First-principles data

Compound, Symmetry, System, Theory, Remark, Result
kyawthuite (BiSbO4), C2/c, Pb on Bi's site, r2SCAN with HSE06 band edges, -, E(0/1−) - E_VBM 1.36 eV; E_CBM - E(0/1−) 2.93 eV
alpha-Al2O3, R-3c, C on Al's site next to Ga on Al's site, DFT-r2SCAN, C_Al–Ga_Al(-1) has rearranged away from the named sites, binding energy E_b (positive if bound) for C_{Al}¹⁻ + Ga_{Al}⁰ -> (C_{Al}-Ga_{Al})¹⁻ 0.41 eV
(111) Al4 Cd1 O7 surface, C2/c, terminated by Cd over Al, DFT-r2SCAN, -, γ_surf 1.38 J m⁻²
ZnSe2O5, Pbcn, "C on O's site, site 4c at 0 0.43 0.25", r2SCAN with HSE06 band edges, further charges may be stable, zero-phonon energy for electron capture at a centre of charge -1 2.25 eV; structural relaxation energy after a defect of charge -1 captures an electron 1.19 eV; average phonon energy ⟨ħω⟩ for electron trapping at a defect of charge -1 44 meV; lower bound on the electron–phonon coupling strength (Huang–Rhys S) for electron capture at defect charge -1 27.1; classical nonradiative multiphonon (NMP) barrier for electron capture in charge state -1 0.24 eV; vertical emission energy for radiative electron capture by the -1 state 1.06 eV